DFT results

Within r2SCAN+rVV10, NH2 on NH-terminated TiN(111), with 1 ML NH in the next-layer N sites (coverage 1.08 × 10¹⁴ cm⁻², molecular state) (remark: not checked against measurements; an idealized termination; at best metastable, as a reacted form is lower in r2SCAN+rVV10; a bond of the surface opens) is found to have a ΔE_ads (negative means binding) of -1.74 eV.